formula  case  method  remark  shortest adsorbate–surface F–W distance [Å]  largest F(adsorbate)–W(surface) bond distance [Å]  vertical distance above the highest heavy atom of the adsorbate-free surface [Å]
clean (110) surface of tungsten  F atom (bonded to 2 W of the surface) of reacted NF3 (split into N (on W) and 3 × F (on W)), coverage 0.88 per nm²  r²SCAN+rVV10  other products may be lower  2.10  2.15  1.7